Calculated properties

r2SCAN+D3(BJ) run on AsBi4P [#8] finished: mass density = 8.418 g cm⁻³, nearest-neighbor distance averaged over all atoms = 2.749 Å, a-axis length = 11.84 Å, unit cell dimension b = 4.169 Å, c = 8.360 Å, cell angle beta (conventional cell) = 115.7 deg
DFT (r2SCAN) run on TiMo2B4 [#71] finished: mass density = 7.059 g cm⁻³, nearest-neighbor distance averaged over all atoms = 2.012 Å, a-axis length = 3.069 Å, unit cell dimension b = 3.163 Å, c = 13.72 Å, mean bond length between the Mo site and its 7 nearest neighbours = 2.346 Å
DFT (r2SCAN) run on BeAg2PbO4 [I-4] finished: mass density = 7.638 g cm⁻³, nearest-neighbor distance averaged over all atoms = 1.881 Å, a-axis length = 5.126 Å, c = 8.206 Å, mean bond length between the Pb site and its 4 nearest neighbours = 2.087 Å
DFT (r2SCAN) run on Li3O [#162] finished: mass density = 1.037 g cm⁻³, nearest-neighbor distance averaged over all atoms = 1.873 Å, a-axis length = 5.142 Å, c = 5.147 Å, mean bond length between the Li site and its 2 nearest neighbours = 1.873 Å
DFT (r2SCAN) run on Ti2Ta3VC4 [#5] finished: mass density = 9.924 g cm⁻³, nearest-neighbor distance averaged over all atoms = 2.105 Å, a-axis length = 5.289 Å, unit cell dimension b = 9.290 Å, c = 5.289 Å, cell angle beta (conventional cell) = 108.3 deg
DFT (PBEsol) run on AgAuHgSiSeTe3 [P1] finished: mass density = 7.202 g cm⁻³, nearest-neighbor distance averaged over all atoms = 2.522 Å, a-axis length = 6.205 Å, unit cell dimension b = 6.215 Å, c = 7.357 Å, mean bond length between the Au site and its 4 nearest neighbours = 2.683 Å
DFT (r2SCAN) run on Au2SnCuIn2 [#115] finished: mass density = 10.11 g cm⁻³, nearest-neighbor distance averaged over all atoms = 2.765 Å, a-axis length = 4.533 Å, c = 6.441 Å, mean bond length between the Sn site and its 8 nearest neighbours = 3.016 Å
DFT (r2SCAN) run on In3AlN3Sb [#25] finished: mass density = 6.176 g cm⁻³, nearest-neighbor distance averaged over all atoms = 2.140 Å, a-axis length = 3.677 Å, unit cell dimension b = 7.262 Å, c = 5.389 Å, mean bond length between the N site and its 4 nearest neighbours = 2.178 Å
DFT (r2SCAN) run on Mg3TiIr4 [#123] finished: mass density = 12.61 g cm⁻³, nearest-neighbor distance averaged over all atoms = 2.660 Å, a-axis length = 4.353 Å, c = 6.181 Å, mean bond length between the Ti site and its 8 nearest neighbours = 2.650 Å
DFT (r2SCAN) run on WNi4Cu [#216] finished: mass density = 11.66 g cm⁻³, nearest-neighbor distance averaged over all atoms = 2.429 Å, a-axis length = 6.500 Å, mean bond length between the W site and its 16 nearest neighbours = 2.725 Å
DFT (PBEsol) run on TiNb2CN2 [#8] finished: mass density = 7.201 g cm⁻³, nearest-neighbor distance averaged over all atoms = 2.180 Å, a-axis length = 7.572 Å, unit cell dimension b = 2.950 Å, c = 5.818 Å, cell angle beta (conventional cell) = 103.8 deg
DFT (r2SCAN) run on Be2ZnCdTe4 [#6] finished: mass density = 5.455 g cm⁻³, nearest-neighbor distance averaged over all atoms = 2.517 Å, a-axis length = 5.996 Å, unit cell dimension b = 4.207 Å, c = 8.524 Å, cell angle beta (conventional cell) = 90.01 deg
DFT (r2SCAN) run on BaAlGaO4 [Cc] finished: mass density = 4.620 g cm⁻³, nearest-neighbor distance averaged over all atoms = 1.901 Å, a-axis length = 5.244 Å, unit cell dimension b = 9.233 Å, c = 8.851 Å, cell angle beta (conventional cell) = 90.06 deg
DFT (r2SCAN) run on TiNb2Al2 [#127] finished: mass density = 5.617 g cm⁻³, nearest-neighbor distance averaged over all atoms = 2.608 Å, a-axis length = 7.013 Å, c = 3.458 Å, mean bond length between the Nb site and its 6 nearest neighbours = 2.705 Å
r2SCAN+rVV10 run on Sn4Se3S [Cm] finished: mass density = 5.887 g cm⁻³, nearest-neighbor distance averaged over all atoms = 2.702 Å, a-axis length = 8.810 Å, unit cell dimension b = 8.245 Å, c = 6.269 Å, cell angle beta (conventional cell) = 112.9 deg
DFT (r2SCAN) run on SrPdO3 [#186] finished: mass density = 5.769 g cm⁻³, nearest-neighbor distance averaged over all atoms = 2.112 Å, a-axis length = 5.500 Å, c = 5.320 Å, mean bond length at the Sr site for 9-fold coordination = 2.752 Å